LAK run on TaNbP2 (No. 44), ordered, space group Imm2, 17% unlike pairs (remark: doubtful: it includes the strain energy of another functional's geometry) finished: energy relative to the Imm2 order with 33% unlike pairs = 0.391 meV/atom